Simulation summary

Ba4In2Te2S5 in P4/mbm, tetragonal by a photodiode's simulation (drift-diffusion, with HSE06's gap and AMSET on r²SCAN's bands) -> photodetector bandwidth 1.98 GHz, product of 3 dB bandwidth and QE 0.372 GHz, saturation current density J_sat 1204.8 A/cm², QE (λ = 405 nm) 19 %
K5Te3 in I4/m, tetragonal, wavelength: 850, thickness: 1500, diameter: 30, bias: 3, gap: HSE06, bands: hse06, hole mobility: 1.5 by a photodiode's simulation (drift-diffusion from r²SCAN+rVV10 and HSE06, with an input set by hand) (remark: with an input set by hand) -> photodetector bandwidth 0.15 GHz, QE (λ = 850 nm) 39 %, product of 3 dB bandwidth and QE 0.06 GHz, saturation current density J_sat 19.4 A/cm²
BaZnO2 in P3121 by a photodiode's simulation (drift-diffusion, with HSE06's gap and AMSET on r²SCAN's bands) -> photodetector bandwidth 3.09 GHz, product of 3 dB bandwidth and QE 3.09 GHz, saturation current density J_sat 248.5 A/cm², QE (λ = 193 nm) 100 %
KSb2Se4 in P-1, triclinic by a photodiode's simulation (drift-diffusion, with HSE06's gap and AMSET on r²SCAN's bands) (remark: for evenly absorbed light, since the calculation absorbs none) -> photodetector bandwidth 0.75 GHz, saturation current density J_sat 312.6 A/cm²
NaInSe2 in R-3m, rhombohedral by a photodiode's simulation (drift-diffusion, with HSE06's gap and carriers and r²SCAN+rVV10's spectrum) (remark: for evenly absorbed light, since the calculation absorbs none) -> photodetector bandwidth 6.12 GHz, saturation current density J_sat 2957.1 A/cm²
Ba2ZnO3 in C2/c, monoclinic by a photodiode's simulation (drift-diffusion, with HSE06's gap and AMSET on r²SCAN's bands) -> photodetector bandwidth 3.48 GHz, product of 3 dB bandwidth and QE 3.48 GHz, saturation current density J_sat 449.4 A/cm², QE (λ = 193 nm) 100 %
BaPdS2 in Cmcm, orthorhombic, wavelength: 430, thickness: 400, diameter: 20, bias: 0.8, gap: G0W0, bands: semilocal by a photodiode's simulation (drift-diffusion, with G0W0's gap and AMSET on r²SCAN+U's bands) -> photodetector bandwidth 5.32 GHz, QE (λ = 430 nm) 100 %, product of 3 dB bandwidth and QE 5.32 GHz, saturation current density J_sat 988.4 A/cm²
1T-ZrS2 in P-3m1, trigonal by a photodiode's simulation (drift-diffusion, with HSE06's gap and AMSET on r²SCAN's bands) (remark: for evenly absorbed light, since the calculation absorbs none) -> photodetector bandwidth 1.63 GHz, saturation current density J_sat 773.8 A/cm²